DFT-r2SCAN run on Cl6 Lu1 Tm1 (space group C2) finished: formation energy = -2.60 eV/atom
DFT-r2SCAN run on La1 Pd4 Te2 (space group P42/mnm) finished: mean surface energy of the equilibrium shape = 0.79 J/m², share of the equilibrium shape on its main form of face = 54 %, flatness of the equilibrium shape = 1, elongation of the equilibrium shape = 1.05, sphericity of the equilibrium shape = 0.95, formation energy of a 5 nm particle = -0.681 eV per atom
DFT-r2SCAN run on Ac3 B1 C2 N1 (space group Cmcm), (010) facet finished: surface energy = 0.74 J/m2
DFT-HSE06 run on Ag2 Cd1 O4 Ti1 (space group P2/c) finished: magnetic moment = 0.00 μB/atom
DFT-r2SCAN run on Sc5 Zr3 (space group Amm2) finished: volume = 24.1 Å³/atom
r2SCAN+rVV10 run on Hf4 Nb8 Sb8 Si12 Te4 Tl1 (space group Cm) finished: volume = 20.5 Å³/atom
DFT-r2SCAN run on zirconium diarsenide (ZrAs2) (space group I4/mcm), (211) facet finished: surface energy = 1.26 J/m2
r2SCAN+rVV10, without spin-orbit coupling, over all directions run on Al1 Be1 Li1 Se4 Zn1 (space group Pc) finished: electron effective mass = 0.25 m_e
r2SCAN+rVV10 run on Ag3 Cl16 In1 Na12 (space group Im-3m) finished: density = 3.00 g/cm³, cohesive energy = 3.24 eV/atom
DFT-r2SCAN run on Ir2 O1 Ta1 Ti3 (space group Fd-3m) finished: density = 11.88 g/cm³, energy above competing phases = 44 meV/atom, cohesive energy = 6.93 eV/atom, states at Fermi level = 0.23 per eV per atom
DFT-PBEsol run on Ge1 K1 Na3 Nb2 O12 Te1 (space group C2/m) finished: volume = 13.5 Å³/atom
DFT-r2SCAN run on As2 Ba2 Cd1 (space group Cmc21) finished: electronic permittivity by r2SCAN = 9.43
DFT-r2SCAN run on AgCu2NbTe4 (space group P-42m), (001) surface finished: ionization potential = 4.47 eV
r2SCAN+rVV10 run on Ge4 Se4 Te3 (space group P-1) finished: bulk modulus = 21 GPa
DFT-HSE06 run on B2 Mg1 N2 (space group R-3m) finished: calculated least direct gap = 5.59 eV
DFT-HSE06 run on Cu2 Rb2 S4 Th1 (space group C2/m), elements: metals finished: energy of the cheapest swap of two unlike atoms = 2.55 eV